First-principles data

Calculations on Cu2GeS3 [Cmc2_1] with r2SCAN yield a largest phonon frequency in the Brillouin zone of 421 cm-1, a highest zone-center longitudinal optical phonon frequency of 418 cm-1, a mean vibrational frequency of 208 cm-1, a T_D derived from the average phonon frequency of 398 K, a widest phononic band gap of 61 cm-1 and a zero-point energy (ZPE) of 38.6 meV/atom. In experiments on Cu2GeS3 (Cc), the Debye temperature is 254 K (300 K).
Calculations on thiospinel Co2MnS4 with r2SCAN yield a largest phonon frequency in the Brillouin zone of 408 cm-1, a mean vibrational frequency of 267 cm-1, a T_D derived from the average phonon frequency of 512 K, a widest phononic band gap of 0 cm-1, a zero-point energy (ZPE) of 49.6 meV/atom and a constant-volume specific heat (Cv, 298 K) of 0.500 J g⁻¹ K⁻¹.
With r2SCAN, we obtain for AgCoCr4Se8 [F-43m] a largest phonon frequency in the Brillouin zone of 277 cm-1, a mean vibrational frequency of 168 cm-1, a T_D derived from the average phonon frequency of 323 K, a widest phononic band gap of 17 cm-1, a zero-point energy (ZPE) of 31.3 meV/atom and a constant-volume specific heat (Cv, 298 K) of 0.326 J g⁻¹ K⁻¹.
Calculations on MnInAlS4 [I-4] with r2SCAN yield a largest phonon frequency in the Brillouin zone of 461 cm-1, a highest zone-center longitudinal optical phonon frequency of 460 cm-1, a mean vibrational frequency of 230 cm-1, a T_D derived from the average phonon frequency of 442 K, a widest phononic band gap of 58 cm-1 and a zero-point energy (ZPE) of 42.8 meV/atom.